Within r²SCAN+rVV10, CsRb2CeI8 (cesium rubidium cerium iodide) (P2/m) is found to have a density of states at the Fermi level of 0.35 per eV per atom.

Within r²SCAN+rVV10, K2Zn3SnAs4 (Cm) is found to have a density of states at the Fermi level of 0.012 per eV per atom.

Within r2SCAN meta-GGA, Ta3VW intermetallic (C2/m) is found to have a density of states at the Fermi level of 0.81 per eV per atom.

Within r2SCAN meta-GGA, MoNiRh (Imm2) is found to have a density of states at the Fermi level of 0.71 per eV per atom.

V3Ni6Al (P21/m) was studied in r2SCAN meta-GGA, where its density of states at the Fermi level equals 0.77 per eV per atom.

Nb6PtC4 (niobium platinum carbide) (Cmcm) was studied in r2SCAN meta-GGA, where its density of states at the Fermi level equals 0.42 per eV per atom.

NiGe (nickel germanide) (P6/mmm) was studied in r2SCAN meta-GGA, where its density of states at the Fermi level equals 0.59 per eV per atom.

Li4AgNp3Se8 (lithium silver neptunium selenide) (R-3m) was studied in r2SCAN meta-GGA, where its density of states at the Fermi level equals 0.23 per eV per atom.